monoclinic C6H10BaNiO11 (Cc, no. 9) by r2SCAN+U+rVV10 => E(VB) − E(VB−1) in the spin channel of the valence-band maximum 0.00 eV, energy distance to the opposite-spin VBM 0.48 eV
Ba$_2$LaCu$_2$NbO$_8$ (No. 140) by r2SCAN meta-GGA => E(VB) − E(VB−1) in the spin channel of the valence-band maximum 0.00 eV
Ca$_4$Ce$_3$NpN$_8$ (No. 166) by r2SCAN meta-GGA => E(VB) − E(VB−1) in the spin channel of the valence-band maximum 0.02 eV
NaCmTiO$_4$ (No. 129) by r2SCAN meta-GGA => E(VB) − E(VB−1) in the spin channel of the valence-band maximum 0.25 eV
Cs2TcBr5Cl (I4mm) by r2SCAN+rVV10 => E(VB) − E(VB−1) in the spin channel of the valence-band maximum 0.00 eV
ZnAlCrO$_4$ (No. 74) by r2SCAN+U => E(VB) − E(VB−1) in the spin channel of the valence-band maximum 0.00 eV
AgScUSe$_4$ (No. 74) by r2SCAN+rVV10 => E(VB) − E(VB−1) in the spin channel of the valence-band maximum 0.18 eV
SrMgCo2F8 (P2/m) by r2SCAN+U => E(VB) − E(VB−1) in the spin channel of the valence-band maximum 0.00 eV